Computed values

When C1 Ru1 Ti1 W1 (#187) is calculated with DFT (r2SCAN), the phonon resistivity ρph perpendicular to c at room temperature is 27.02 μΩ·cm, the phonon-induced electrical resistivity in the c direction at room temperature is 119.5 μΩ·cm, the electron-phonon interaction constant lambda is 0.531 and the average distance an electron travels between collisions at room temperature is 3.985 nm. We ran DFT (r2SCAN) on Au2 Ga1 Ti3 (#123) (using the Ti₃Pt₂Ga cell parameters) and found that its phonon resistivity ρph perpendicular to c at room temperature is 17.57 μΩ·cm, its phonon-induced electrical resistivity in the c direction at room temperature is 43.49 μΩ·cm, its electron-phonon interaction constant lambda is 0.491 and its average distance an electron travels between collisions at room temperature is 4.376 nm.